Simulation summary

| compound | space group | case | functional | result |
|---|---|---|---|---|
| V3Ir | Fm-3m | (110) surface, 8.4 Å film | hybrid DFT (HSE06) | DOS within ~0.2 eV of E_F 0.581 states/eV per atom |
| hexagonal C2Nb4PSn | P-6m2 | (11-20) facet, thickness t = 6.5 Å | DFT (r2SCAN) | DOS within ~0.2 eV of E_F 0.544 states/eV per atom |
| magnesium yttrium selenide (MgY2Se3) | - | thin film exposing the (001) face, ca. 9 Å thick, in the ordered crystal's own setting | DFT (PBEsol) | DOS within ~0.2 eV of E_F 0.538 states/eV per atom |
| BaFe2Se4 | I4/m | (100) surface, 7.7 Å film | DFT (r2SCAN) | DOS within ~0.2 eV of E_F 0.418 states/eV per atom; spin polarization ratio near the Fermi energy 76.18 %; largest local spin magnetic moment μ_spin 2.769 μB |